First-principles data

Calculations on monoclinic VMoH (vanadium molybdenum hydride) (No. 8) with AM05 yield a formation energy of -0.16 eV per atom.
Calculations on monoclinic SnCSi4 (No. 8) with LAK (remark: doubtful: it includes the strain energy of another functional's geometry) yield a formation energy of 0.53 eV per atom.
With PBEsol+SOC, we obtain for monoclinic SnGeS2Se2 (No. 10) (remark: doubtful: it includes the strain energy of another functional's geometry) a formation energy of -0.27 eV per atom.
Calculations on SnTiO4 (Pmmm) with r2SCAN meta-GGA yield a formation energy of -2.56 eV per atom.
Calculations on WTiO4 (P-421m) with r2SCAN meta-GGA yield a formation energy of -2.64 eV per atom.
Calculations on rutile GeO2 (No. 136) with SevenNet-0+D3(BJ) (machine-learned potential) yield a formation energy of -1.76 eV per atom. In experiments on it, the formation enthalpy is -580 kJ/mol (tetragonal, 298 K).
Calculations on rhombohedral In4AlP4As (No. 160) with DFT (PBEsol) yield a formation energy of -0.25 eV per atom.
Calculations on monoclinic In2Ga4As3N3 (No. 8) with PBE+D3 yield a formation energy of -0.14 eV per atom.
Calculations on SnCSi22 (P1) with MACE-MPA-0 (machine-learned potential) yield a formation energy of 0.08 eV per atom.
With SevenNet-l3i5 (machine-learned potential), we obtain for a sheet of ZrSe3 (P21/m) (1 layer) (remark: doubtful: it includes the strain energy of another functional's geometry) a formation energy of -1.05 eV per atom.
Calculations on Mg3TeO6 (R-3) with DFT (PBEsol) yield a formation energy of -2.19 eV per atom.
With rev-vdW-DF2, we obtain for monoclinic SnGe3SSe3 (No. 6) a formation energy of -0.32 eV per atom.